First-principles data

* extra H atom at an interstitial site near the amorphous Al<sub>2</sub>O<sub>3</sub>/amorphous InGa<sub>3</sub>Zn<sub>2</sub>O<sub>8</sub> interface, 0.6 Å into the amorphous InGa3Zn2O8 from interface 1, bonded to 1 O at charge +1, bonded to 1 Zn at charge -1: DFT (r2SCAN) (remark: one site in one model; one charge is only metastable; the glass itself may hold the carrier; the same calculation in HSE06 missed its lab check) E(+1/-1) − E<sub>V</sub>, with E<sub>V</sub> of amorphous InGa<sub>3</sub>Zn<sub>2</sub>O<sub>8</sub> 2.53 eV
* Ga vacancy plus added H near the amorphous HfO<sub>2</sub>/amorphous InGa<sub>3</sub>Zn<sub>2</sub>O<sub>8</sub> interface, 3.0 Å into the amorphous InGa3Zn2O8 from interface 1: hybrid DFT (HSE06) (remark: one site in one model; the glass itself may hold the carrier; the passivant doesn't stay bonded at the defect; the defect moves or rebonds away from this site; includes a wider rearrangement of the stack; its depth differs with its charge; this method missed its lab check) E(+3/+1) − E<sub>V</sub>, with E<sub>V</sub> of amorphous InGa<sub>3</sub>Zn<sub>2</sub>O<sub>8</sub> 0.99 eV